Computed values

Sc3Si5 [P31m], neutral vacancy on the silicon sublattice (6-fold site), Sc-rich case, periodic cell with 24 atoms by rMS-RPBEl (remark: doubtful: it includes the strain energy of another functional's geometry) → defect formation energy -0.3 eV
Mg5Bi [P-62m] by DFT (PBEsol) (remark: doubtful) → density of states within about 0.2 eV of the Fermi level 0.521 states/eV per atom
Co3Si [P6_3/mmc], magnesium substituting for cobalt, 1 in every 18 substituted by MS-B86bl → density of states within about 0.4 eV of the Fermi level 0.940 states/eV per atom
Sc5Ga2Te [Fmmm], neutral Sc vacancy (12-fold site), 32-atom cell, from the pure elements by r2SCAN meta-GGA → defect formation energy 1.7 eV
SrMgGaGe2(100) [I-4m2], 6.5 Å thick film by HSE06 hybrid DFT → density of states within about 0.2 eV of the Fermi level 0.341 states/eV per atom
Pb3SnSe4 [I4/mmm] by DFT (PBEsol) → energy of formation -0.5 eV/atom
Nb4Ru5Ni(100) [C2/m], 13.4 Å thick film by r2SCAN meta-GGA → mean distance to the nearest neighbour 2.578 Å, distance between the film's outermost nuclei 12.02 Å, shortest distance between two atoms 2.521 Å
Hf2Ni2GaBi [I-42d] by HSE06 hybrid DFT → calculated band gap 0.4 eV
Nb3W [R-3m], neutral vacancy on the niobium sublattice, 32 atoms/cell by HSE03 → density of states within about 0.4 eV of the Fermi level 0.926 states/eV per atom
TiMnS4 [C2/m] by PBEsol+DMFT → largest lasting moment of a d shell in the paramagnet 2.924 μB, largest instantaneous moment of a d shell 3.194 μB
ordered Cd0.2Hg0.8Se0.6Te0.4 [Cm], neutral vacancy on the mercury sublattice (site 1 of 4), 30-site supercell, all Δμ = 0 relative to the elemental phases by r2SCAN meta-GGA (remark: doubtful) → defect formation energy 1.9 eV
Ti2Fe3Sb2 [R3m], As substituting for Sb (13-fold site), 1 in 8 by PET-OMat-S+D3(BJ) (machine-learned potential) → substitution energy -0.5 eV
ZrGe2Si3N8 [Imm2], neutral vacancy on the germanium sublattice, 28 atoms/cell by r2SCAN meta-GGA → calculated widest gap near the Fermi level 1.333 eV, calculated gap between filled and empty levels 0.065 eV
orthorhombic SiS2 [Ibam], lead substituting for silicon, 10% Pb-doped by DD-RSH-CAM → calculated widest gap near the Fermi level 3.602 eV, calculated gap between filled and empty levels 3.602 eV
Sc3RhAl3Si2(10-10) [P-62m], 17.1 Å thick film by r2SCAN+rVV10 → work function 3.5 eV
YRhAuAg [Pmmm], neutral vacancy on the rhodium sublattice, 32 atoms/cell by HSE06 hybrid DFT → density of states within about 0.4 eV of the Fermi level 0.270 states/eV per atom